First-principles data

Q: What does r2SCAN on HSE06 geometries give for Mn_La in hexagonal La2O3 (space group P-3m1) (charge +2, spin 1, about C3v symmetry, nucleus: La with 7 O at 2.35 to 2.73 Å, 4.03 Å from the atom with the most spin, mean of 6 alike) (remark: hardly checked against measurements for such a metal; the isotropic part lacks core polarization)?
A: The isotropic ¹³⁹La hyperfine coupling a is 0.80 MHz and the axial ¹³⁹La hyperfine coupling b (A∥ = a + 2b) is -0.35 MHz.